Computed values

Q: What does r²SCAN give for the (110) surface of dicalcium cuprate (#71) (Ca₂CuO₂-terminated, with O beneath, from the bulk band edges)?
A: The VBM depth below vacuum is 3.50 eV.

Q: What does r²SCAN give for a P_Si-Ga_Si pair in zinc-blende SiGe (#216) (an ordered alloy) (remark: Ga_Si–P_Si(0) can rearrange into a lower defect)?
A: The E_rel (lowest found at r = 5.55 Å, q = 0, zero at the nearest pair) is 0.09 eV.

Task: estimate the r²SCAN result for the (101) surface of MgZrNi2Bi2 (I-42d) (ending in Ni over MgBi, from the bulk band edges).
Answer: VBM depth below vacuum 3.90 eV

Q: What does HSE give for the (210) surface of In₃GaSb₄ (#215) (Sb-terminated, with InGa beneath, from the bulk band edges)?
A: The VBM depth below vacuum is 4.67 eV.

Task: estimate the r²SCAN result for the (110) surface of CsCl-type MgAu (MgAu-terminated, with MgAu beneath).
Answer: displacement of surface magnesium atoms away from the middle of the slab 0.01 angstrom and displacement of surface gold atoms away from the middle of the slab -0.11 angstrom

Task: estimate the r2SCAN with HSE06 band edges result for La on Al's site in La4Al2O9 (P21/c) (site 4e at 0.15 0.19 0.62).
Answer: ε(2−/3−) − Ev 5.56 eV and Ec − ε(2−/3−) 0.16 eV

Task: estimate the r²SCAN result for the (011) surface of lithium beryllium silicate (#7) (terminated by a half-occupied layer of Li, with O beneath, from the bulk band edges).
Answer: VBM depth below vacuum 7.64 eV

Q: What does RPA+ on HSE06's orbitals give for In hopping between interstitial positions in wurtzite gallium nitride (q = +3) (remark: In r2SCAN a form with the displaced host atom further from the guest, or the host further rearranged, lies up to 0.3 eV below the lowest compact form; this method missed its lab check)?
A: The migration energy barrier Em within the (0 0 1) plane is 1.11 eV.